Computed values

the bands' velocities (r²SCAN, with PBEsol's spin-orbit correction) gives YPd$_2$Au [P4/mmm] (spin-orbit: if heavy) a plasma energy in r2SCAN of 3.13 eV.